Compound & Symmetry & System & Theory & Shortest O–Al bond length, q = 0 [Å] & off-center distance of the O dopant, charge state 0 [Å] & Shortest O–Al bond length, q = -1 [Å] & off-center distance of the O dopant, charge state -1 [Å] \\
\hline
ordered In$_{0.125}$Al$_{0.875}$N & Cm, No. 8 & $\mathrm{O_{N}}$, an ordered alloy, on the 4b site with 3 Al + 1 In neighbours at a mean 1.92 Å & DFT-HSE06 & 1.83 & 0.28 & 1.76 & 0.57 \\